Calculated properties

## Na3RhCl6 [P-31c, #163]
r2SCAN meta-GGA results
electron mass (in the ab plane): 8.4 m_e
electron mass (along c): 2.7 m_e

## Sc3Au2Al [P4/mmm, #123]
r2SCAN meta-GGA results
interband ε2 (0.5 eV): 50
interband ε2 (0.75 eV): 34
interband ε2 (1 eV): 26
interband ε2 (1.25 eV): 22
interband ε2 (1.5 eV): 20
interband ε2 (2 eV): 15

## Cu4AlSi [Cmcm]
r2SCAN meta-GGA results
plasma frequency: 6.94 eV
rms Fermi velocity: 9.16 ×10⁵ m/s
resistivity times mean free path: 9.74 ×10⁻¹⁶ Ω m²
lowest plasma frequency: 5.50 eV
highest plasma frequency: 7.75 eV
resistivity times mean free path along best axis: 8.09 ×10⁻¹⁶ Ω m²

## LaCuSe2 [P21/c, #14]
r2SCAN meta-GGA results
shear modulus: 33.1 GPa
Young's modulus: 84.6 GPa
Poisson ratio: 0.28
density: 6.40 g/cm³
hydrostatic bulk modulus: 62.4 GPa
universal anisotropy index: 0.33
observed: density 6.65 g/cm³ (monoclinic, X-ray)

## K3HCl2 [P-3m1]
r²SCAN+rVV10 results
energy of formation: -1.62 eV per atom

## K2PdH2F8 [P21/c, #14]
r2SCAN meta-GGA results
electrons per atom (filled shells, K 3p): 6.0
band centre from the valence band top (filled shells, K 3p): -10.03 eV
electrons per atom (filled shells, Pd 4d): 7.5
band centre from the valence band top (filled shells, Pd 4d): -3.35 eV
electrons per atom (filled shells, H 1s): 0.3
band centre from the valence band top (filled shells, H 1s): -6.50 eV

## Ti5Pd5Pt2 [C2/m]
r2SCAN meta-GGA results
states at the Fermi level: 0.76 per eV per atom

## Y3N2S [P-3m1, #164]
r2SCAN meta-GGA results
remark: metallic, and in good metals electrons carry most of the heat
bulk over shear modulus: 1.42
longitudinal sound speed: 7.00 km/s
transverse sound speed: 4.21 km/s
mean sound speed: 4.66 km/s
Debye temperature: 543 K
minimum lattice thermal conductivity: 1.3 W/(m K)

## Cu6RhF12 [R-3]
r2SCAN meta-GGA results
net moment: 0.16 μB per atom

## TiPdCuGa [F-43m]
r2SCAN meta-GGA results
permittivity at 633 nm (ε1): 3.2
permittivity at 633 nm (ε2): 14

## Hf2Zr4C3P3 [C2/c, #15]
r2SCAN meta-GGA results
resistivity times mean free path along worst axis: 82.7 ×10⁻¹⁶ Ω m²

## Cu2CdSiS4 [I-42m, #121]
r2SCAN meta-GGA results
hole mass (in the ab plane): 1.1 m_e
hole mass (along c): 1.2 m_e

## BiAuOSe [P21, #4]
r2SCAN meta-GGA results
electrons per atom (filled shells, O 2p): 5.0
band centre from the valence band top (filled shells, O 2p): -3.76 eV
electrons per atom (filled shells, Se 4p): 4.6
band centre from the valence band top (filled shells, Se 4p): -2.45 eV

## Ca2ScPt7Ge3 [I-4m2, #119]
r2SCAN meta-GGA results
width of hyperbolic range: 0.00 eV
mean interband ε2 from 800 to 2500 nm: 38

## KAmBr3 [Cmcm, #63]
r²SCAN+rVV10 results
sizes of spin moments (with spin-orbit coupling, Am): 6.44 μB
net spin moment (with spin-orbit coupling): 6.87 μB per formula unit

## ordered Sr0.25Ca0.75Pt2 [R3m, #160]
r2SCAN meta-GGA results
field gradient Vzz (Sr): 0.00 ×10²¹ V/m²